N_O in theta-aluminum oxide (O site with Al coordination number 3 and average bond distance 1.79 Å, supercell moment 1 μB for charge 0, 0 μB for charge -1, metastable atomic arrangement for charge -1) was studied in r2SCAN (remark: from an extrapolated curve; such barriers missed their lab check, and real ones can be far lower), where its height of the crossing point above the initial-state minimum in the configuration coordinate diagram, hole capture at q = -1 equals 0.37 eV.
Within HSE06 on r2SCAN geometries, an O atom (bonded to 3 In; 2.88 Å from the defect) at an O vacancy (charge +2; the missing O was bonded to 4 In; nearest metals In at 2.2 Å, In at 2.6 Å, In at 2.7 Å, In at 2.8 Å and In at 3.6 Å) in amorphous In2O3 (remark: such values missed their lab check; a learned potential made the glass; includes a lasting rearrangement of the glass) is found to have an electric quadrupole coupling constant C_Q of the O-17 nucleus of 6.00 MHz.
Within optB88-vdW//rev-vdW-DF2, the reaction MoF6* + SiCl3* → MoF5* + SiCl3F* on Mo/Si-terminated tetragonal MoSi2(110) (remark: this method puts whole depositions too far uphill) is found to have a surface reaction energy ΔE, each adsorbate in its own cell of -2.07 eV.
A W atom (bonded to 5 Se at 2.47 to 2.54 Å; 3.0 Å from the defect's centre; 2.9 Å into the monolayer WSe2 from the other interface) at a Se vacancy with added 2 F (charge -2; 1.2 Å into the monolayer WSe2 from the interface) in a stack of amorphous HfO2/monolayer WSe2 stack was studied in HSE06 on HSE06+D3(BJ) geometries (remark: one small model of the interface), where its IAO atomic charge of tungsten in the electronic ground state equals 0.21 e.
the reaction Ni(EtCp)2* → Ni(EtCp)* + (EtCp)* on Ni(111) was studied in RPBE//rev-vdW-DF2 (remark: only an estimate, as no saddle converged), where its saddle-point energy with respect to the gaseous reactant equals 1.15 eV.
the reaction H2O* + O* → 2 OH* on Si-terminated TaSi2(10-12) precovered with 11.8 O per nm² (surface cell area 1.53 nm²) was studied in harmonic transition-state theory on r2SCAN+rVV10//rev-vdW-DF2 (remark: the same calculation in rev-vdW-DF2 missed its lab check on clean surfaces' barriers; the surface itself rearranges; the layer rearranges into a lower form than its reference; the layer has a lower arrangement that the search missed; the barrier may be too low, as DFT didn't follow the whole path), where its log10 of the forward reaction rate per site in s⁻¹ at unit coverages and 200 °C equals 7.1, its log10 of the forward reaction rate per site in s⁻¹ at unit coverages and 300 °C equals 8.0, its log10 of the forward reaction rate per site in s⁻¹ at unit coverages and 400 °C equals 8.7 and its lg(k_rev/s⁻¹) at 300 °C, site-normalised, unit coverages equals -6.6.
The nearest metal to an H on metal at an O vacancy holding one H (charge +1) in In-Ga-Zn oxide (amorphous, 1:3:2 metal atomic ratio) was studied in r2SCAN ΔSCF (remark: not checked against measurements; a learned potential made the glass), where its 1σ spread of the Zn 2p core-level binding-energy shift over 4 sites where that atom is Zn equals 0.16 eV.
Within rev-vdW-DF2, an ordered monolayer of the carboxylic acid C12H24O3 (R-COOH → RCOO* + H*, R = 11-hydroxyundecyl, H* on a surface anion) on pristine (10-10) face of GaN (3.04 molecules per square nanometre, with 1 in the computational cell) (remark: this kind of calculation missed its lab check; such changes were mostly too negative) is found to have a work function change upon coating (vacuum level shift, no band bending) of -1.07 eV.